According to r2SCAN meta-GGA, the (001) surface of MoAlB MAB phase [Cmcm] (4.6 Å film) has a mean nearest-neighbour (NN) spacing of 2.136 Å, a film thickness (nucleus to nucleus) of 3.201 Å and a min. internuclear distance of 1.746 Å. At the DFT (PBEsol) level, trigonal Al2 As3 Ga1(11$\bar{2}$0) surface [P3m1] (8.0 Å thick layer) shows a mean nearest-neighbour (NN) spacing of 2.443 Å, a film thickness (nucleus to nucleus) of 6.551 Å and a min. internuclear distance of 2.429 Å. At the DFT-LDA level, trigonal Fe1 Mn1 Pt1(11$\bar{2}$0) surface [P3m1] (6.4 Å thick layer) (remark: doubtful) shows a mean nearest-neighbour (NN) spacing of 2.307 Å, a film thickness (nucleus to nucleus) of 5.311 Å and a min. internuclear distance of 2.171 Å. At the r2SCAN meta-GGA level, the (11-20) surface of NiTeSe [P3m1] (3.7 Å film) shows a mean nearest-neighbour (NN) spacing of 2.363 Å, a film thickness (nucleus to nucleus) of 2.007 Å and a min. internuclear distance of 2.344 Å. At the DFT (PBE) level, a (111) film of Li2Te (about 11 Å thick, with In for the outermost Li) shows a mean nearest-neighbour (NN) spacing of 2.916 Å, a thickness d from the bottommost to the topmost atom of 11.21 Å and a nearest-neighbour distance from a substitution site to the rest of the slab of 3.232 Å. According to PBE+D3(BJ), a free-standing 2D crystal of trigonal S1 Se1 Sn1 [P3m1] (N = 2 layers) has a mean nearest-neighbour (NN) spacing of 2.642 Å, a thickness d from the bottommost to the topmost atom of 9.089 Å and a mean layer spacing of 6.059 Å. According to DFT (PBE), tetragonal C2 Hf3 N2 Ti1(1 1 0) surface [P4mm] (11.4 Å thick layer) has a mean nearest-neighbour (NN) spacing of 2.168 Å, a film thickness (nucleus to nucleus) of 9.318 Å and a min. internuclear distance of 2.023 Å. At the DFT (PBE) level, a thin (11$\bar{2}$0)-oriented layer of C1 Hf1 W1 (~8 Å thick, outermost Hf replaced by Ta) shows a mean nearest-neighbour (NN) spacing of 2.115 Å, a thickness d from the bottommost to the topmost atom of 6.190 Å and a nearest-neighbour distance from a substitution site to the rest of the slab of 2.108 Å. At the DFT (PBEsol) level, tetragonal Ga2 Nb1 Sc1(1 1 0) surface [P4/mmm] (4.1 Å thick layer) shows a mean nearest-neighbour (NN) spacing of 2.790 Å, a film thickness (nucleus to nucleus) of 2.494 Å and a min. internuclear distance of 2.751 Å. According to DFT (PBE), monoclinic Mo1 Si6 W2(1 0 0) surface [C2/m] (5.9 Å thick layer) has a mean nearest-neighbour (NN) spacing of 2.435 Å, a film thickness (nucleus to nucleus) of 5.475 Å and a min. internuclear distance of 2.334 Å. According to DFT (PBEsol), the (0001) face of gray antimony (Sb) (11.0 Å thick layer) has a mean nearest-neighbour (NN) spacing of 2.912 Å, a film thickness (nucleus to nucleus) of 8.915 Å and a min. internuclear distance of 2.907 Å. At the DFT (PBEsol) level, the (100) surface of orthorhombic ZnGeN2 [Pna21] (10.9 Å film) shows a mean nearest-neighbour (NN) spacing of 1.851 Å, a film thickness (nucleus to nucleus) of 9.341 Å and a min. internuclear distance of 1.755 Å. At the DFT (PBEsol) level, tetragonal As1 Ni1 Rh1(1 0 0) surface [P4/nmm] (7.1 Å thick layer) shows a mean nearest-neighbour (NN) spacing of 2.348 Å, a film thickness (nucleus to nucleus) of 5.415 Å and a min. internuclear distance of 2.321 Å. At the DFT-LDA level, the (10-10) surface of Cs2ZrF6 [P-3m1] (10.7 Å film) shows a mean nearest-neighbour (NN) spacing of 2.192 Å, a film thickness (nucleus to nucleus) of 8.633 Å and a min. internuclear distance of 1.964 Å. According to DFT (PBEsol), tetragonal Al1 Ru2 Ta1(1 1 0) surface [P4/mmm] (4.4 Å thick layer) has a mean nearest-neighbour (NN) spacing of 2.555 Å, a film thickness (nucleus to nucleus) of 2.314 Å and a min. internuclear distance of 2.542 Å. At the rev-vdW-DF2 level, a free-standing 2D crystal of tetragonal O2 Pb1 Sn1 [P4mm] (N = 3 layers) shows a mean nearest-neighbour (NN) spacing of 2.278 Å, a thickness d from the bottommost to the topmost atom of 12.54 Å and a mean layer spacing of 5.078 Å. At the DFT (PBE) level, rhombohedral Al1 In1 Sb2(11$\bar{2}$0) surface [R3m] (9.1 Å thick layer) shows a mean nearest-neighbour (NN) spacing of 2.732 Å, a film thickness (nucleus to nucleus) of 7.738 Å and a min. internuclear distance of 2.682 Å. According to r2SCAN meta-GGA, the (100) surface of IrPtSi2 [Pmn21] (5.3 Å film) has a mean nearest-neighbour (NN) spacing of 2.347 Å, a film thickness (nucleus to nucleus) of 3.379 Å and a min. internuclear distance of 2.317 Å. At the DFT (PBEsol) level, the (110) surface of CoFe [Pm-3m] (8.0 Å film) shows a mean nearest-neighbour (NN) spacing of 2.377 Å, a film thickness (nucleus to nucleus) of 5.992 Å and a min. internuclear distance of 2.329 Å. According to DFT (PBEsol), the (010) surface of Ta2WCN2 [Amm2] (5.8 Å film) has a mean nearest-neighbour (NN) spacing of 2.103 Å, a film thickness (nucleus to nucleus) of 4.246 Å and a min. internuclear distance of 2.038 Å. At the DFT (PBE) level, the (110) surface of chalcopyrite CuAlS2 [I-42d] (5.7 Å film) shows a mean nearest-neighbour (NN) spacing of 2.237 Å, a film thickness (nucleus to nucleus) of 4.400 Å and a min. internuclear distance of 2.184 Å. At the DFT (PBE) level, tetragonal Al2 Y3(1 0 0) surface [P4$_2$/mnm] (4.1 Å thick layer) shows a mean nearest-neighbour (NN) spacing of 2.966 Å, a film thickness (nucleus to nucleus) of 3.506 Å and a min. internuclear distance of 2.750 Å. At the DFT (PBEsol) level, the (010) surface of Cd3HgZnTe5 [Cm] (4.5 Å film) shows a mean nearest-neighbour (NN) spacing of 2.672 Å, a film thickness (nucleus to nucleus) of 2.974 Å and a min. internuclear distance of 2.552 Å. According to DFT (PBEsol), monoclinic Mg1 O2 Sn1(0 1 0) surface [P2$_1$/m] (7.0 Å thick layer) has a mean nearest-neighbour (NN) spacing of 2.022 Å, a film thickness (nucleus to nucleus) of 5.299 Å and a min. internuclear distance of 1.966 Å.